Q: What does PET-OMat-S+D3(BJ) (machine-learned potential) give for Ba2Pd2Se3S (Pm)?
A: The formation energy from the elements is -1.17 eV per atom.

Task: estimate the DFT-HSE06 result for Ti4FePd3 (P4/mmm) (remark: doubtful: it includes the strain energy of another functional's geometry).
Answer: formation energy from the elements -0.41 eV per atom

Task: estimate the DFT (LDA) result for ordered Sr0.5Ca0.5UO4 (P2/m) (remark: doubtful: it includes the strain energy of another functional's geometry).
Answer: formation energy from the elements -3.53 eV per atom

Task: estimate the DFT-r2SCAN result for Al3Ga2N4P (I-4m2).
Answer: formation energy from the elements -1.02 eV per atom

Q: What does DFT-HSE06 give for Ir2TaYSb2 (Pmn21) (remark: doubtful: it includes the strain energy of another functional's geometry)?
A: The formation energy from the elements is -0.98 eV per atom.

Task: estimate the MACE-MPA-0 (machine-learned potential) result for MnFeCu2Te4 (P-42m) (remark: not the ground state).
Answer: formation energy from the elements -0.11 eV per atom

Task: estimate the DFT (LDA) result for V2OF4 (C2/c) (remark: doubtful: it includes the strain energy of another functional's geometry).
Answer: formation energy from the elements -2.83 eV per atom

Q: What does PET-MAD-S 1.6 (machine-learned potential) give for Au2AgPd5 (Cmmm)?
A: The formation energy from the elements is -0.06 eV per atom.

Q: What does DFT-r2SCAN give for W2PbK2O8 (R-3m)?
A: The formation energy from the elements is -2.23 eV per atom.

Task: estimate the MACE-MPA-0 (machine-learned potential) result for Ba2N6BrCl (Pm).
Answer: formation energy from the elements -0.97 eV per atom

Task: estimate the N12 result for InSb3Se6 (P21/m) (remark: doubtful: it includes the strain energy of another functional's geometry).
Answer: formation energy from the elements -0.28 eV per atom

Task: estimate the DFT-r2SCAN result for ordered Hf0.5Ti0.5S2 (P21).
Answer: formation energy from the elements -1.53 eV per atom

Task: estimate the r2SCAN+rVV10 result for a two-dimensional structure of ZrTeSe4 (C2/m) (layer number N = 1) (remark: doubtful: it includes the strain energy of another functional's geometry).
Answer: formation energy from the elements -0.69 eV per atom

Q: What does DFT-HSE06 give for KClF6 (R-3)?
A: The formation energy from the elements is -1.08 eV per atom.

Q: What does HSE06+D3(BJ) give for a two-dimensional structure of ordered In0.375Ga0.625Se0.5S0.5 (Pm) (layer number N = 1) (remark: doubtful: it includes the strain energy of another functional's geometry)?
A: The formation energy from the elements is -0.62 eV per atom.

Q: What does DFT-PBEsol give for SrCu2O2 (I41/amd)?
A: The formation energy from the elements is -1.37 eV per atom.

Q: What does SevenNet-l3i5 (machine-learned potential) give for AgBaF5 (P-1)?
A: The formation energy from the elements is -2.32 eV per atom.

Q: What does DFT-PBEsol give for Ru5ZrSc4 (P4/mmm)?
A: The formation energy from the elements is -0.54 eV per atom.

Task: estimate the rev-vdW-DF2 result for Li2H6PtO6 (P-3).
Answer: formation energy from the elements -1.24 eV per atom

Task: estimate the SevenNet-l3i5 (machine-learned potential) result for Au4Ag3Cd2 (C2/m).
Answer: formation energy from the elements -0.13 eV per atom

Q: What does WC give for LaLuO3 (Pnma) (remark: doubtful: it includes the strain energy of another functional's geometry)?
A: The formation energy from the elements is -3.64 eV per atom.

Task: estimate the SG4 result for Ir3Ti (P63/mmc) (remark: doubtful: it includes the strain energy of another functional's geometry).
Answer: formation energy from the elements -0.66 eV per atom

Q: What does DFT (LDA) give for Ni3Si4 (C2/m) (remark: doubtful: it includes the strain energy of another functional's geometry)?
A: The formation energy from the elements is -0.49 eV per atom.

Task: estimate the DFT-HSE06 result for Ca2MgSbBi (Cmc21).
Answer: formation energy from the elements -0.94 eV per atom

Task: estimate the rev-vdW-DF2 result for SnAgPd2 (Fm-3m) (remark: doubtful: it includes the strain energy of another functional's geometry).
Answer: formation energy from the elements -0.26 eV per atom

Q: What does DFT-r2SCAN give for ordered In0.4Al0.6P0.8Sb0.2 (Cm)?
A: The formation energy from the elements is -0.50 eV per atom.

Task: estimate the DFT-HSE06 result for Zn3Ta2O8 (C2/c).
Answer: formation energy from the elements -2.32 eV per atom

Task: estimate the DFT-PBEsol result for Cr2LuLaCSi2 (Cmcm).
Answer: formation energy from the elements -0.50 eV per atom

Task: estimate the vdW-DF3-opt1 result for Ga2Cs4H8ClF (I4/mmm).
Answer: formation energy from the elements -0.60 eV per atom

Q: What does DFT (LDA) give for HgSr2P2 (Cmc21) (remark: doubtful: it includes the strain energy of another functional's geometry)?
A: The formation energy from the elements is -0.92 eV per atom.

Q: What does DFT-r2SCAN give for Sn2CuLa8 (P-1)?
A: The formation energy from the elements is -0.41 eV per atom.

Q: What does r2SCAN+SOC give for Al2Ta5TiC4 (P-3m1)?
A: The formation energy from the elements is -0.75 eV per atom.